Calculated properties

Q: What does r2SCAN+rVV10 give for Sr and Zr co-doped wurtzite GaN (12.5% and 12.5% of cation sites, respectively) (stress-free, one quasi-random Ga36Sr6Zr6N48 cell)?
A: The crystallographic density is 5.752 g cm⁻³, the effective polar phonon frequency perpendicular to c is 473 cm⁻¹ and the effective polar-mode frequency along the c-axis is 441 cm⁻¹.